{"compound": "CdS", "space_group": "P6₃mc", "system": "wurtzite structure, in shear on (10-10) along [-12-10], other stresses relaxed", "method": "r2SCAN meta-GGA", "min. phonon freq. (24.5% shear strain, small-supercell q-points, excl. Γ acoustic modes, imaginary if < 0) [THz]": 0.90}
{"compound": "theta-Al₂O₃", "system": "complex formed by Mg incorporated on the Al sublattice and Mg incorporated on the Al sublattice, charge +1, spin 3/2, on the Al site with 4 O at a mean 1.77 Å and the Al site with 6 O at a mean 1.93 Å, about C1 symmetry, nucleus: O with 3 Al at 1.79 to 1.97 Å, 4.74 Å from the atom with the most spin", "method": "PBEsol on HSE06 geometries", "Fermi contact hyperfine coupling a_iso of ¹⁷O [MHz]": -11.1, "electron–nuclear dipolar coupling constant T for ¹⁷O (A∥ = A_iso + 2T) [MHz]": -14.3, "nuclear quadrupole coupling constant of ¹⁷O [MHz]": -1.46, "local spin population from Voronoi analysis [electrons]": 0.265}
{"compound": "wz-GaN:Li,P with 4.17% Li and 4.17% P as percentages of all cation sites", "system": "stress-free, one quasi-random Ga44Li2P2N48 cell, lowest unconstrained path found for polarization reversal in 48 formula units", "method": "r2SCAN meta-GGA", "remark": "not checked against measurements", "ferroelectric switching energy barrier [meV per formula unit]": 110.6}
{"compound": "ZnO", "system": "P incorporated on the O sublattice, net spin 1 μB at charge +2 and 0 μB at charge +1", "method": "r2SCAN + one-dimensional multiphonon theory with HSE06 coupling", "remark": "one charge is never the lowest (negative U); the spin is unsure; other routes probably dominate; such values missed their lab check badly, and real capture can be far faster", "electron capture cross-section σn at room temperature via direct multiphonon emission, defect charge q = +2 before capture [cm²]": 6.8e-16}
{"compound": "A-La₂O₃", "system": "vacancy-mediated Be diffusion on the La sublattice, path: the lowest for long-range travel within one plane, charge -4", "method": "r2SCAN meta-GGA", "remark": "the pair may not be bound; a rival form or path lies close; not checked against measurements", "lowest eigenvalue of the saddle-point elastic dipole tensor relative to the orientation-averaged ground state (positive for lattice expansion) [eV]": 3.9, "intermediate principal component of the activation elastic dipole, saddle point minus orientation-averaged ground state (positive if it expands the crystal) [eV]": 6.1, "largest principal value of the saddle-point elastic dipole tensor relative to the orientationally averaged ground-state dipole tensor (positive for lattice expansion) [eV]": 21.9}
{"compound": "bare (0001)-oriented cobalt surface", "system": "N atom (bonded to 2 C and Si; one of 3 alike) of intact adsorbed SiH(NMe2)3, coverage 1.19 per nm²", "method": "r2SCAN on r2SCAN+rVV10 geometries", "remark": "at best metastable, as a reacted form is lower; the hole is probably overscreened in this small cell", "N Bader charge (core-hole state, incl. hole charge) [e]": -1.35, "screening electrons gained by the adsorbate with the core hole (Bader count, which overstates charge transfer)": 0.44}
{"compound": "hydroxylated monoclinic-phase HfO₂(1̄11) slab with 2.3 on-top OH, 2.3 bridging OH and 2.3 H₂O per nm²", "system": "reaction O-H* + Ti(OiPr)4 → O-Ti(OiPr)3* + iPrOH (first ligand exchange), 1.31 nm² cell", "method": "transition-state theory on ωB97M-V//r2SCAN+rVV10", "remark": "r2SCAN+rVV10 missed its lab check on barriers; a higher saddle may lie on the way", "log10 of the surface reaction rate constant in s⁻¹, starting from the adsorbed state, at 100 °C": 3.8, "log10 of the surface reaction rate constant in s⁻¹, starting from the adsorbed state, at 200 °C": 5.7, "log10 of the surface reaction rate constant in s⁻¹, starting from the adsorbed state, at 300 °C": 7.0, "log10 of the surface reaction rate constant in s⁻¹, starting from the adsorbed state, at 400 °C": 7.9}
{"compound": "an extra C atom in amorphous Ta2N", "system": "in one cell, at the most stable site, with nearby atoms Ta 2.18, Ta 2.21, Ta 2.29, Ta 2.41, Ta 2.43, Ta 2.53, Ta 2.73 Å away, without zero-point energy", "method": "r2SCAN meta-GGA", "remark": "not checked against measurements; a most stable site has a host atom moved to another place, and a lower one may have been missed; a learned potential made the glass", "dissolution energy at the most stable site, per atom, with diamond as reference [eV]": -1.36}
{"compound": "Al₇BN₈", "space_group": "Cm", "system": "Bi incorporated on the B sublattice, an ordered alloy", "method": "HSE06 hybrid DFT", "remark": "this charge state isn't settled", "minimum Bi–N interatomic distance in charge state +2 [angstrom]": 2.08, "Bi displacement from the ideal lattice site, charge state +2 [angstrom]": 0.08, "minimum Bi–N interatomic distance in charge state +1 [angstrom]": 2.18, "Bi displacement from the ideal lattice site, charge state +1 [angstrom]": 0.11, "minimum Bi–N interatomic distance in charge state 0 [angstrom]": 2.24, "Bi displacement from the ideal lattice site, charge state 0 [angstrom]": 0.12}
{"compound": "dissociation step *CH₃OH → *CH₃ + *OH on O/Ru(101̄5) with 8.9 O atoms per nm² already on the surface", "system": "1.35 nm² cell", "method": "r2SCAN+rVV10//rev-vdW-DF2", "remark": "the same calculation in rev-vdW-DF2 missed its lab check on clean surfaces' barriers; the search may have missed a lower arrangement of the layer", "forward barrier Ea,fwd, referenced to the adsorbed reactant [eV]": 1.95, "transition-state energy relative to the gas-phase reactant [eV]": 0.64, "ETS(covered) − ETS(clean), both relative to the gas phase [eV]": 0.60}
{"compound": "the reaction SiH2I2* → SiHI2* + H* on Si-terminated tetragonal MoSi2(112) precovered with 4.0 N(CH3)2 per nm²", "system": "1.24 nm² cell", "method": "harmonic transition-state theory on rev-vdW-DF2", "remark": "this method missed its lab check on clean surfaces' barriers; the surface itself rearranges", "base-10 logarithm of the per-site reverse rate constant in s⁻¹ at 300 °C and unit coverages": 4.0}
{"compound": "BH₂OC(CF₃)(CHC(CF₃)(O)) on Rh(100)", "method": "r2SCAN+rVV10//rev-vdW-DF2", "remark": "the same calculation in rev-vdW-DF2 missed its lab check; a lower, chelated state may have been missed; some starts fell apart, so it may be short-lived", "adsorption energy (negative values indicate binding) [eV]": -3.31, "formation energy w.r.t. BH₃(g), H₂O(g), CH₄(g), HF(g) and H₂(g) [eV]": 5.68}
{"compound": "exchange reaction YCl₃(g) + AlI₃(g) → YCl₂I(g) + AlClI₂(g)", "method": "collision-limit rate theory on CCSD(T)//ωB97X-D3(BJ)", "remark": "not checked against measurements; no saddle was found, and the real rate may be far lower; the pair may be trapped as a complex", "log10 rate constant (upper bound, cm3 molecule-1 s-1, 100 °C, high-P limit)": -9.7, "log10 rate constant (upper bound, cm3 molecule-1 s-1, 200 °C, high-P limit)": -9.7, "log10 rate constant (upper bound, cm3 molecule-1 s-1, 300 °C, high-P limit)": -9.6, "log10 rate constant (upper bound, cm3 molecule-1 s-1, 400 °C, high-P limit)": -9.6}
{"compound": "the reaction Ni(CH2CHCH2)2* → Ni(CH2CHCH2)* + CH2CHCH2* on Ni-terminated δ-Ni2Si(100) (axes b < a < c) precovered with 4.8 I per nm²", "system": "1.05 nm² cell", "method": "optB88-vdW//rev-vdW-DF2", "remark": "the same calculation in rev-vdW-DF2 missed its lab check on clean surfaces' barriers; the layer rearranges into a higher form than its reference, and a lower one may exist; it binds differently on the clean surface", "ETS(covered) − ETS(clean), both relative to the gas phase [eV]": 1.92}
{"compound": "sublimation 1/2 In2(mmp)2(Me)4(s) → InC7H17O2(g)", "system": "molecular crystal, space group P21/c, 2 formula units per primitive cell", "method": "rev-vdW-DF2", "remark": "this method missed its lab check on differences between like compounds; probably too high, as the crystal has no thermal expansion or disorder", "S_gas − S_solid at 298 K and 1 bar [J/(mol K)]": 221}
{"compound": "Zn2SnO4", "space_group": "P4122", "system": "Mo on Zn's site, on the 4a site with 6 O neighbours at a mean 2.13 Å", "method": "HSE06 hybrid DFT", "remark": "a lower state may be missing", "zero-phonon line for electron capture in charge state +3 [eV]": 1.89, "relaxation energy for electron capture in charge state +3 [eV]": 1.00, "average vibrational quantum for electron capture by a centre of charge +3 [meV]": 76, "lower bound on the Huang–Rhys factor S for electron capture in charge state +3": 13.2, "classical nonradiative multiphonon (NMP) barrier for electron capture in charge state +3 [eV]": 0.20, "free-to-bound emission peak (radiative electron capture, initial q = +3) [eV]": 0.88}
{"compound": "wurtzite BeO", "space_group": "P63mc", "system": "interstitial B, charge +3", "method": "r2SCAN meta-GGA", "nearest-neighbor B–O distance [angstrom]": 1.46, "radial force constant of the shortest B–O pair [eV/Å²]": 12.3, "interatomic distance r_B–O (2nd nearest O) [angstrom]": 1.48, "B–O stretching force constant for the 2nd nearest O atom [eV/Å²]": 9.9, "distance between B and its 3rd closest O neighbor [angstrom]": 1.53, "spring constant for stretching between boron and the 3rd closest oxygen atom [eV/Å²]": 5.9}
{"compound": "TiN", "space_group": "Fm3̄m", "system": "Ir impurity, rich limits set by the pure elements or spontaneous vacancies, ignoring other compounds", "method": "optB86b-vdW on r2SCAN geometries", "remark": "not checked against measurements", "equilibrium interstitial diffusion activation energy Q in the Ti-rich limit, measured from its lowest-energy site [eV]": 6.46, "equilibrium interstitial diffusion activation energy Q in the N-rich limit, measured from its lowest-energy site [eV]": 8.13}
{"compound": "amorphous 1:1:4 indium-gallium-zinc oxide", "system": "In atom (bonded to 4 O and 1 H; to 4 O without the defect; 2.10 Å from the defect) at an O vacancy holding two H (charge 0; as two H on metals; the missing O was bonded to 1 In, 1 Ga and 2 Zn; nearest metals Ga at 1.8 Å, Zn at 2.1 Å, In at 2.4 Å, Zn at 2.6 Å and Ga at 3.3 Å)", "method": "r2SCAN meta-GGA", "remark": "such values missed their lab check, which had only other elements; a learned potential made the glass", "¹¹⁵In C_Q [MHz]": -138, "ηQ": 0.55}
{"compound": "the reaction AlH(CH3)2* → Al(CH3)2* + H* on Al/Sc-terminated Al3Sc(111) precovered with 3.0 (Cp) per nm²", "system": "2.03 nm² cell", "method": "rev-vdW-DF2", "remark": "the surface itself rearranges; may include a further rebuilding of the surface", "Al-H bond length in the transition state (breaking bond) [angstrom]": 2.22, "imaginary frequency of the transition state (magnitude, rigid slab) [cm⁻¹]": 278, "net atomic Bader charges summed over the adsorbate in the transition state [e]": -0.99, "ZPVE correction to the forward barrier height [eV]": -0.07}
{"compound": "amorphous-phase GeSe", "system": "reaction Ge-Se + NH3 → Ge-NH2 + H-Se of one molecule with one Ge-Se bond, at one 2.51 Å bond picked for a low product, with the attacked Ge bonded to 3 Se, and the leaving Se to 2 Ge at an angle of 101° to the bond", "method": "rev-vdW-DF2 on r2SCAN+rVV10 geometries", "remark": "not checked against measurements; a learned potential made the glass", "reactant complex energy with respect to the isolated molecule and the empty glass [eV]": 0.38}
{"compound": "AlN", "system": "complex formed by Ca incorporated on the Al sublattice and the N vacancy, net spin 0 μB at charge 0 and 1 μB at charge -1", "method": "DD-r2SCAN", "remark": "such values missed their lab check", "emission linewidth at 0 K for electron capture by the 0 charge state [eV]": 0.53, "full width at half maximum of the emission band at 0 K for hole capture at charge -1 [eV]": 0.54}
{"compound": "amorphous 1:1:2 indium-gallium-zinc oxide", "system": "Zn atom (bonded to 4 O; 3.76 Å from the defect) at interstitial H (charge -1; as H on metal; nearest metals Zn at 1.6 Å, In at 1.9 Å, Ga at 2.5 Å, Ga at 3.0 Å and Ga at 3.4 Å)", "method": "r2SCAN meta-GGA", "remark": "not checked against measurements; a learned potential made the glass; usually not the lowest form at this charge; includes a lasting rearrangement of the glass; without the cell's charged background, about 0.2 eV higher per unit of positive charge; with the core hole its sign may differ", "initial-state Zn 1s core-level binding energy shift relative to the Zn average in the defect-free film [eV]": -0.22, "initial-state Zn 1s core-level binding energy shift relative to the same atom in the defect-free structure [eV]": -0.18}
{"compound": "α-cristobalite SiO2(101) with 4.9 single silanols per nm²", "system": "reaction O-Cu(dmap)* + H2 → O-CuH* + Hdmap (co-reactant's ligand exchange; following O-H* + Cu(dmap)2 → O-Cu(dmap)* + Hdmap; the grafted Cu is bonded to one O and one OH of the surface; dmap = 1-dimethylamino-2-propoxo), 1.63 nm² cell", "method": "HSE06-D3(BJ)//r2SCAN+rVV10", "remark": "not checked against measurements; the reference surface relaxed to a lower form", "adsorption energy before reaction, E(adsorbed) − E(separated) [eV]": -0.07, "energy of the separated products relative to the separated reactants [eV]": 1.84, "reaction energy excluding product desorption (separated reactants to adsorbed products) [eV]": 0.30, "E_des of the gaseous product [eV]": 1.54}